Simulation summary

Q: What does harmonic transition-state theory on r2SCAN+rVV10//rev-vdW-DF2 give for the surface reaction CH₃CH(CH₃)OH(ads) → CH₃CH(CH₃)O(ads) + H(ads) on Ru(0001) precovered with 1.9 ethylcyclopentadienyl groups per nm² (1.59 nm² cell) (remark: the same calculation in rev-vdW-DF2 missed its lab check on clean surfaces' barriers; may be too fast, as any rise to the separated fragments isn't counted)?
A: The lg(k_fwd/s⁻¹) at 200 °C is 9.4, the lg(k_fwd/s⁻¹) at 300 °C is 10.0 and the lg(k_fwd/s⁻¹) at 400 °C is 10.4.

Task: estimate the a mean-field microkinetic model on RPBE//rev-vdW-DF2 (worse than guessing on published processes) result for Mo growth on Mo(110) by thermal ALD, half-cycle A: Mo(CH₂CHCH₂)₄, half-cycle B: N₂H₄ (doses: 10 Pa for 2 s then 100 Pa for 10 s, with 5 s purges) (remark: this model missed its lab check; the precursor already loosens a ligand as it lands; the model has no sink for the precursor's carbon, so any that stays limits growth; saturation is unsure, as dense layers rebuild the surface; no growth of Mo, with solid C favoured; that may be false, as this functional puts deposition too far uphill).
Answer: net growth per cycle (GPC) of Mo at 100 °C 0.00 atoms/nm², net growth per cycle (GPC) of Mo at 200 °C 0.00 atoms/nm², net growth per cycle (GPC) of Mo at 300 °C 0.00 atoms/nm² and net growth per cycle (GPC) of Mo at 400 °C 0.0069 atoms/nm²

Task: estimate the HISS result for an O vacancy with added 2 H near the interface of amorphous Al2O3 on amorphous In3GaZn2O8 (2.6 Å into the amorphous In3GaZn2O8 from interface 1) (remark: one site in one model; the defect moves or rebonds away from this site; a lower structure may be missing; the passivant doesn't stay bonded at the defect; includes a wider rearrangement of the stack; not checked against measurements).
Answer: passivation energy gain relative to 2 free H atoms (positive = bound), for charge +2 both with and without the added atoms 5.73 eV

Q: What does HSE06 ΔSCF on r2SCAN geometries give for Hf on In's site next to interstitial F in InGaZnO4 (P2/m) (Ga and Zn ordered in rows, charge 0, on the In site with 6 O at 2.17 to 2.23 Å, atom: Hf with 7 O at 2.12 to 2.31 Å and 1 F at 2.20 Å, part of the defect) (remark: such values missed their lab check, which had only other elements; the frozen core may make Hf's shifts 10 to 20% too large)?
A: The Hf 4f core-level binding energy shift relative to substitutional Hf on the Ga site in charge state +1 is 0.08 eV.

Task: estimate the DD-PBE0 + transition-state theory with r2SCAN prefactors result for oxygen vacancy in amorphous mixed Ga–Zn oxide, metal ratio Ga:Zn = 1:2 (156-atom sample no. 7) (remark: a learned potential made the glass; not checked against measurements; the highest saddle's energy is only estimated; corrected for the glass's own relaxation).
Answer: activation energy of diffusion for the defect in the +2 charge state, 100–400 °C 1.55 eV and log10 of the Arrhenius prefactor of the diffusivity in cm²/s for charge +2 between 100 and 400 °C -0.3

Q: What does RPBE//r2SCAN+rVV10 give for initially bare Rh(111), after adsorbing 8.0 H per nm² (0.75 nm² cell) (remark: its electronic state is in doubt; r2SCAN+rVV10 missed its lab check on level shifts; r2SCAN+rVV10's magnetism here may be an artefact)?
A: The Φ is 5.07 eV and the work function change upon surface modification is 0.08 eV.

Q: What does r2SCAN on r2SCAN+rVV10 geometries give for a free-standing (111) film of 5 cation layers cut from monoclinic (P21/c) HfO2 (with 1 × (O added as a peroxide) on each face per 49 Å² cell) (remark: not checked against measurements)?
A: The surface energy per unit area (mean of both faces, relative to the crystal and free O2 at 0 K) is 1.6 J m-2, the E_rel w.r.t. monoclinic P21/c bulk and O₂(g) at 0 K is 485.5 meV per cation, the E_ads per O bound as peroxide (vs. bare film + O₂, negative if favorable) is 0.345 eV and the absolute difference in E_vac between the top and bottom surfaces is 0.00 eV.

Q: What does RPBE give for the (111) face of nickel?
A: The vacuum work function is 4.9 eV.

Q: What does r2SCAN+rVV10 give for F₂ on 4H-polytype SiC(0001) whose top Si atoms each carry one H (coverage 1.02 per nm², intact) (remark: not checked against measurements; at best metastable, as a reacted form is lower in r2SCAN+rVV10)?
A: The adsorption energy, defined as E(adsorbate/surface) − E(surface) − E(free adsorbate) is -0.09 eV.

Task: estimate the r²SCAN result for a Ga atom (bonded to 4 O; 3.61 Å from the defect) at an O vacancy holding one H (charge +1; as H on metal; the missing O was bonded to 1 In, 1 Ga and 2 Zn; nearest metals Ga at 1.8 Å, Zn at 1.9 Å, In at 2.4 Å, Zn at 2.6 Å and Ga at 3.6 Å) in amorphous oxide with a metal composition of In:Ga:Zn = 1:3:2 (remark: such values missed their lab check; a learned potential made the glass).
Answer: ⁷¹Ga QCC (C_Q) 27.9 MHz and asymmetry parameter η of the electric field gradient tensor 0.52

Task: estimate the r2SCAN+rVV10 result for the reaction Si(nBu)(OH)3 → C4H11O3Si* + H* (by O-H scission; Si(nBu)(OH)3 = butyltrihydroxysilane) on W (110), bare (1.13 nm² cell) (remark: this method missed its lab check on barriers; the adsorbed molecule has a nearly broken bond).
Answer: ETS − EIS, with the adsorbed state as initial state (IS) 0.63 eV

Task: estimate the TASK on r2SCAN+rVV10 geometries result for 2H-WS2 (P63/mmc) with Cl on 2.08% of the S sites (7.7×10²⁰ cm⁻³) (bulk layered crystal, periodic array of neutral dopants, at the undoped r2SCAN+rVV10 lattice, no spin-orbit coupling) (remark: not checked against measurements; its carriers are neither clearly free nor bound).
Answer: computed centre of gravity of the majority-spin impurity band in the band gap above the top of the valence band 1.35 eV, computed energy of the in-gap impurity band bottom in the majority-spin channel with respect to the valence band edge 1.09 eV, computed in-gap impurity band (IB) upper edge for majority spin (VBM = 0) 1.46 eV, filling fraction of the dopant-induced majority-spin band in the gap 43 %, Cl site-projected character of the majority-spin impurity band (IB) within the bandgap 8 % and contribution of the atoms neighboring Cl to the majority-spin in-gap impurity band 55 %

Task: estimate the r2SCAN-D4//ωB97X-D3(BJ) result for the metathesis reaction SiHCl₃ + SiH₃N(CH₃)₂ → SiHCl₂N(CH₃)₂ + SiH₃Cl in the gas phase (remark: not checked against measurements; part of the path wasn't followed, so the barrier may be higher).
Answer: Δ‡H at 298 K (singlet PES, referenced to separated reactants) 48.4 kJ/mol

Task: estimate the r2SCAN ΔSCF on r2SCAN+rVV10 geometries result for an F atom (bonded to 3 Cu of the surface) of reacted ClF (split into F (on Cu) and Cl (on Cu)) on bare (111)-oriented copper surface (coverage 1.14 per nm²) (remark: not checked against measurements; other products may be lower).
Answer: chemical shift of the fluorine 1s binding energy relative to fluorine bonded to chlorine in ClF vapour, corrected by adding the work function of the adsorbate-free surface -6.54 eV, F 1s binding-energy shift excluding final-state relaxation, relative to F bound to Cl in gaseous ClF and aligned to the vacuum level by adding the adsorbate-free work function -2.44 eV and core-hole screening part of the F 1s CLS relative to F bonded to Cl in an isolated ClF molecule, with the pre-adsorption surface work function added to the binding energy -4.10 eV

Task: estimate the DD-RSH-CAM result for hafnium replacing silicon in α-quartz SiO₂ (P3₂21, #154) (remark: the carriers may be the host's own).
Answer: lowest stable charge state q -2 e

Q: What does ωB97X-D3(BJ) give for the transition state for the gas-phase silylation reaction SiH₃Cl + SiH₄ → Si₂H₆ + HCl (singlet path)?
A: The Si-Cl distance (breaking bond) is 2.63 angstrom, the MBO of the breaking Si–Cl bond is 0.43, the H-Si distance (breaking bond) is 1.74 angstrom, the MBO of the breaking H–Si bond is 0.34, the forming Si–Si bond length is 2.54 angstrom and the MBO(Si–Si) for the bond being formed is 0.56.